1. Li4Sn3O8 [#166]: r2SCAN meta-GGA magnetic moment 0.0 μB per atom
2. CuFeO3 [#148]: r2SCAN+U bulk modulus 207 GPa
3. NiInO3 [#62]: HSE06 hybrid DFT theoretical band gap 1.9 eV
4. face-centered cubic Rh: r2SCAN meta-GGA bulk modulus 283 GPa; vs measured: bulk modulus 270.4 GPa (measurement temperature between 1 and 300 K)
5. BaAgTeF [#129]: AFQMC on cohesion (with the RPA's size correction) cohesive energy by AFQMC 4.16 eV per atom, share of the cohesive energy that comes from correlation 34 %
6. laihunite (Fe3Si2O8), transition: Néel: HSE06 fit to orders mean-field Néel temperature by the fit to orders in HSE06 258 K, Curie-Weiss temperature by the fit to orders in HSE06 -314 K, magnon bandwidth by the fit to orders in HSE06 31 meV, magnon speed by the fit to orders in HSE06 8.2 km/s
7. Li2WO4-IV: r2SCAN meta-GGA density 6.04 g/cm³, energy above competing phases -26 meV/atom, cohesive energy 5.61 eV/atom
8. L21 Fe2TiAl (110) surface: r2SCAN meta-GGA surface energy 2.2 J/m²